Crystal & Symmetry & System & Functional & Remark & Result \\
\hline
AsPTa & - & slab model of the (100) surface, ~12 Å thick, indexed on the ordered crystal's axes, outermost As replaced by Bi & PBEsol & doubtful: the average over energy may be far from the value at the Fermi level itself, and can even change the other way & density of states within about 0.2 eV of the Fermi level 0.323 states/eV per atom \\
VNiP & F-43m & - & PBE & - & density of states within about 0.2 eV of the Fermi level 0.816 states/eV per atom; mean Fermi velocity 1.706 10⁵ m/s; spin polarisation near the Fermi level 64.25 %; largest spin moment on one atom 1.663 μB \\
Cu3Se2 & P-421m & (100) surface, 9.6 Å film & PBE & - & density of states within about 0.2 eV of the Fermi level 0.728 states/eV per atom \\
IrRu & - & slab model of the (110) surface, thickness ≈ 8 Å, indexed as {100} in the underlying cubic cell & LDA & - & density of states within about 0.2 eV of the Fermi level 1.207 states/eV per atom \\
LiAg2Cd & Fm-3m & (110) surface, 6.9 Å film & PBE & doubtful & density of states within about 0.2 eV of the Fermi level 0.379 states/eV per atom \\
cubic BeCo$_{2}$Si & Fm$\bar{3}$m & (110) surface, 5.6 Å slab & LDA & - & density of states within about 0.2 eV of the Fermi level 0.748 states/eV per atom \\
hcp lead & - & (0001) surface, 11.9 Å slab & PBEsol & - & density of states within about 0.2 eV of the Fermi level 0.512 states/eV per atom \\
rutile MoO2 & P42/mnm & (100) surface, 4.7 Å film & optB88-vdW & doubtful: the cells may be in different spin or electronic states, so their differences needn't come from the stated change & density of states within about 0.2 eV of the Fermi level 0.752 states/eV per atom; spin polarisation near the Fermi level -17.33 %; largest spin moment on one atom 0.952 μB \\
2H-niobium disulfide & - & two-dimensional structure, 1 monolayer & rev-vdW-DF2 & - & density of states within about 0.2 eV of the Fermi level 0.863 states/eV per atom \\
cubic NbTa & Pm$\bar{3}$m & - & LDA & - & density of states within about 0.2 eV of the Fermi level 1.451 states/eV per atom; mean Fermi velocity 5.434 10⁵ m/s \\
TiW & Cmmm & (010) surface, 9.0 Å film & r2SCAN & - & density of states within about 0.2 eV of the Fermi level 1.390 states/eV per atom \\
trigonal AlC$_{2}$V & P3m1 & - & PBE & - & density of states within about 0.2 eV of the Fermi level 0.212 states/eV per atom; shear modulus (Hill average) 58.45 GPa; Young's modulus (Hill average) 156.6 GPa; elastic constant C11 296.0 GPa; elastic constant C12 212.1 GPa; elastic constant C13 89.89 GPa \\
tetragonal As$_{2}$CuY & P4/nmm & (100) surface, 3.9 Å slab & PBE & doubtful & density of states within about 0.2 eV of the Fermi level 0.214 states/eV per atom \\
Ta2W & Fmmm & (100) surface, 8.1 Å film & LDA & - & density of states within about 0.2 eV of the Fermi level 0.956 states/eV per atom \\
CoLaSi & - & slab model of the (100) surface, film thickness ~8 Å, plane indexed on the ordered lattice & PBE & - & density of states within about 0.2 eV of the Fermi level 0.598 states/eV per atom \\
ZrTa2C3 & Immm & (010) surface, 6.8 Å film & r2SCAN & - & density of states within about 0.2 eV of the Fermi level 0.192 states/eV per atom \\